Simulation summary

Formula & Space group & System & Functional & Remark & Result \\
\hline
Cd$_5$S$_2$SeTe$_2$ & Cm & substitutional As on the Te site (site 2 of 2), 1 in 6 & r2SCAN meta-GGA & - & substitution energy 1.33 eV \\
TiTa2NbC4 & R3m & Mg substituting for Ti, 1 in 4 & DFT (PBE) & - & lattice constant a 3.154 Å; lattice constant c 30.81 Å; mean distance from the doped site to its 6 nearest neighbours 2.260 Å; change in volume per atom 0.648 % \\
PtNiGe & Pmmn & (1 0 0) slab, 7.0 Å film & DFT (PBE) & - & calculated band gap 0.00 eV \\
sodium tetrasulfide (NaS$_2$) & I-42d & (1 1 0) slab, 3.4 Å film & optB88-vdW & - & calculated smallest direct gap 2.221 eV \\
PtCuAl3 & P3m1 & neutral Cu-on-Al antisite (next to 3 Cu and 3 Pt), 30-atom cell & DFT-LDA & - & density of states within about 0.4 eV of the Fermi level 0.212 states/eV per atom \\
dhcp palladium & - & neutral lattice vacancy (site 1 of 2), 36-atom cell & r2SCAN meta-GGA & doubtful & density of states within about 0.4 eV of the Fermi level 1.571 states/eV per atom \\
Y2Si3N4O3 & P-421m & (100) surface, 7.6 Å film & HSE06@PBE & - & electron affinity 2.51 eV \\
indium monosulfide (InS) & - & two-dimensional structure & PBE+D4 & - & electron affinity 4.72 eV \\
InAlS$_3$ & P6$_3$/mmc & (10-10) slab, 6.8 Å film & DFT (PBEsol) & - & ionization potential 5.74 eV \\
In$_4$GaAs$_2$Sb$_3$ & Cm & substitutional Hg on the In site (site 3 of 4), 1 in 12 & DFT (PBE) & - & lattice constant a 7.789 Å; lattice constant b 4.500 Å; lattice constant c 18.69 Å; mean distance from the doped site to its 4 nearest neighbours 2.748 Å; change in volume per atom -0.495 % \\
AlGa$_2$PAs$_2$ & Imm2 & - & HSE06@PBE & - & calculated band gap 1.84 eV \\
Fe$_3$CoPdNi & Cm & (0 1 0) slab, 5.4 Å film & DFT (PBEsol) & - & density of states within about 0.2 eV of the Fermi level 1.057 states/eV per atom; spin polarisation near the Fermi level -67.18 %; largest spin moment on one atom 2.957 μB \\
SrAg$_2$Hg & Cmcm & (0 0 1) slab, 11.3 Å film & RPBE & doubtful: it includes the strain energy of another functional's geometry & surface energy 0.69 J/m2 \\
WGeSi & I4mm & (1 1 0) slab, 11.5 Å film & DFT (PBE) & - & work function 4.31 eV \\
Al$_2$Ga$_2$PSb$_3$ & Amm2 & - & r2SCAN meta-GGA & doubtful: it includes the strain energy of another functional's geometry & energy of mixing from Ga4PSb3 and Al4PSb3 in the Amm2 structure 5.853 meV/atom \\
HgZnSe$_2$ & P3m1 & (11-20) slab, 4.1 Å film & DFT (PBEsol) & - & mean distance to the nearest neighbour 2.418 Å; distance between the film's outermost nuclei 2.711 Å; shortest distance between two atoms 2.369 Å \\